Calculated properties

Q: What does r²SCAN give for the Ce$_{2}$Ni$_{21}$B$_{6}$(1 1 1) surface in Fm-3m (no spin)?
A: The E$_{surf}$ is 2.00 J m⁻².

Task: estimate the r2SCAN+U result for the Magnéli phase V$_{6}$O$_{11}$(1 0 2) surface.
Answer: E$_{surf}$ 0.98 J m⁻²

Q: What does r²SCAN give for the MgZn$_{15}$Si$_{8}$O$_{40}$(2 0 -1) surface in P1?
A: The E$_{surf}$ is 0.72 J m⁻².

Q: What does r²SCAN give for the LiMgAlSe$_{3}$(1 1 0) surface in Cc?
A: The E$_{surf}$ is 0.49 J m⁻².

Task: estimate the GGA-PBEsol result for the HfZr$_{3}$N$_{4}$(01-15) surface in R-3m.
Answer: E$_{surf}$ 2.03 J m⁻²

Task: estimate the r²SCAN result for the Cs$_{4}$Fe$_{2}$O$_{5}$(1 0 -1) surface in C2/c.
Answer: E$_{surf}$ 0.22 J m⁻²

Q: What does RPBE give for the (110) surface of Sn4Se4Br in I4/m?
A: The E$_{surf}$ is 0.02 J m⁻².

Task: estimate the r²SCAN result for the (112) surface of ZnGa2S4 in P-42m.
Answer: E$_{surf}$ 0.61 J m⁻²

Q: What does r²SCAN give for the (11-20) surface of Mn2Ru3Ga4 in P-3m1?
A: The E$_{surf}$ is 1.51 J m⁻².

Q: What does r²SCAN give for the Mg$_{2}$ZrCu(1 1 6) surface in I4/mmm?
A: The E$_{surf}$ is 1.46 J m⁻².

Q: What does r²SCAN give for the TaSe$_{4}$(1 1 0) surface in P4/mcc?
A: The E$_{surf}$ is 0.06 J m⁻².

Q: What does r²SCAN give for the Ca$_{3}$Zr$_{2}$O$_{7}$(0 1 0) surface in Cmc2$_{1}$?
A: The E$_{surf}$ is 1.20 J m⁻².

Q: What does GGA-PBEsol give for the HoRuGa$_{3}$(1 0 0) surface in Pm-3m?
A: The E$_{surf}$ is 1.64 J m⁻².

Task: estimate the r²SCAN result for the Co$_{4}$RuGa(1 1 -2) surface in C2/m.
Answer: E$_{surf}$ 2.13 J m⁻²

Q: What does r²SCAN give for the NaScS$_{2}$(0001) surface in P6$_{3}$/mmc?
A: The E$_{surf}$ is 0.63 J m⁻².

Task: estimate the r²SCAN result for the ScNiSn(11-22) surface in P-62c (no spin).
Answer: E$_{surf}$ 1.23 J m⁻²